DFT results

CuCd$_{4}$Se$_{5}$ in I$\bar{4}$m2, #119, face: (1 1 10) / r2SCAN+rVV10 / {1 1 10} Wulff area fraction: 62 %